Calculated properties

compound; functional; valence band offset ΔEv (positive if lower in the substrate) [eV]; conduction band offset ΔEc (positive if lower in the substrate) [eV]
Fm-3m NaBr(110) on Ia-3d Y3Al5O12(100), fit 3; r2SCAN+rVV10 with HSE06 band edges; 0.904; -0.00538
rhombohedral Ga₂O₃(0001)/cubic BN(111)B; r2SCAN+rVV10 with HSE06 band edges; -4.14; -5.29
TiO₂(100) (P4₂/mnm)/rhombohedral Al₂O₃(011̄2); r2SCAN+rVV10 with HSE06 band edges; 0.382; -4.44
tetragonal CuAlS₂(110)/cubic CdTe(110); r2SCAN+rVV10 with HSE06 band edges; -0.622; 1.22
tetragonal MgF₂(101)/trigonal SrSb₂O₆(101̄1), lattice match 2; r2SCAN+rVV10 with HSE06 band edges; -1.46; 3.31
cubic Li₂Te(110)/cubic BaS(100), lattice match 2; r2SCAN+rVV10 with HSE06 band edges; 0.372; 0.226
orthorhombic CaCl₂(010)/SnSe(100) (Pnma), lattice match 2; r2SCAN+rVV10 with HSE06 band edges; -3.77; 2.30
orthorhombic BiNbO₄(010)/orthorhombic ZrO₂(210); r2SCAN+rVV10 with HSE06 band edges; 0.291; -1.07